When a Ga atom (neighbours O at 1.89, 1.92, 1.97, 1.99 and 2.25 Å; nearest metal Ga at 2.76 Å; 1.4 Å from the defect) at an O vacancy with one H 3.3 Å away (charge 0; as H on metal; the missing O was bonded to 3 Ga; the metals nearest to the vacant site are Ga at 1.4 Å, Ga at 1.8 Å, Ga at 2.2 Å, Ga at 3.2 Å and Ga at 3.6 Å) in indium gallium oxide (amorphous, 1 In per 5 Ga) is calculated with HSE06 on r2SCAN geometries (remark: not checked against measurements; a learned potential made the glass; this method's Ga and In couplings were 30 to 70% too small in two measured radicals; the isotropic part lacks core polarization; this form is never the stable one in HSE06), the isotropic ⁶⁹Ga hyperfine coupling is 421 MHz, the principal ⁶⁹Ga hyperfine value (smallest in size) is 388 MHz, the principal ⁶⁹Ga hyperfine value (middle in size) is 392 MHz and the principal ⁶⁹Ga hyperfine value (largest in size) is 484 MHz.
We ran LAK on r2SCAN geometries on a Ga atom (neighbours O at 1.84, 1.85, 1.89 and 1.94 Å; nearest metal Zn at 3.00 Å; 4.5 Å from the defect) at an O vacancy holding one H (charge 0; as H on metal; the missing O was bonded to 1 Ga and 3 Zn; nearest metals Zn at 1.9 Å, Zn at 2.1 Å, Ga at 2.1 Å, Zn at 3.0 Å and Ga at 3.3 Å) in gallium zinc oxide (amorphous, 1 Ga per 1 Zn) (remark: not checked against measurements; a learned potential made the glass; the structure isn't a minimum in HSE06; it may ionize in a larger cell; the isotropic part lacks core polarization; this form is never the stable one in HSE06) and found that its isotropic ⁶⁹Ga hyperfine coupling is 146 MHz, its principal ⁶⁹Ga hyperfine value (smallest in size) is 145 MHz, its principal ⁶⁹Ga hyperfine value (middle in size) is 145 MHz and its principal ⁶⁹Ga hyperfine value (largest in size) is 148 MHz.
When a Ga atom (neighbours O at 1.85, 1.87 and 1.89 Å; nearest metal Zn at 2.89 Å; 1.78 Å from the defect) with the most spin in its sphere at an O vacancy with one H 3.6 Å away (charge 0; as H on metal; the missing O was bonded to 3 In and 1 Ga; the metals nearest to the vacant site are Zn at 1.7 Å, Ga at 1.8 Å, In at 2.5 Å, Zn at 2.9 Å and Zn at 3.5 Å) in amorphous phase of In-Ga-Zn-O with 3:1:2 cation stoichiometry is calculated with r²SCAN (remark: not checked against measurements; a learned potential made the glass; this method's Ga and In couplings were 30 to 70% too small in two measured radicals; the isotropic part lacks core polarization; this form is never the stable one in HSE06), the isotropic ⁶⁹Ga hyperfine coupling is 1537 MHz, the principal ⁶⁹Ga hyperfine value (smallest in size) is 1474 MHz, the principal ⁶⁹Ga hyperfine value (middle in size) is 1476 MHz and the principal ⁶⁹Ga hyperfine value (largest in size) is 1660 MHz.
We ran LAK on r2SCAN geometries on a Ga atom (neighbours O at 1.84, 1.85, 1.86 and 1.92 Å; nearest metal Zn at 2.82 Å; 4.86 Å from the defect) at an O vacancy with one H 3.6 Å away (charge 0; as H on metal; the missing O was bonded to 1 Ga and 3 Zn; the metals nearest to the vacant site are Zn at 1.4 Å, Ga at 1.8 Å, Ga at 3.2 Å, Zn at 3.4 Å and Ga at 3.6 Å) in amorphous phase of In-Ga-Zn-O with 1:3:2 cation stoichiometry (remark: not checked against measurements; a learned potential made the glass; the isotropic part lacks core polarization; this form is never the stable one in HSE06) and found that its isotropic ⁶⁹Ga hyperfine coupling is 70.9 MHz, its principal ⁶⁹Ga hyperfine value (smallest in size) is 67.8 MHz, its principal ⁶⁹Ga hyperfine value (middle in size) is 67.9 MHz and its principal ⁶⁹Ga hyperfine value (largest in size) is 77.0 MHz.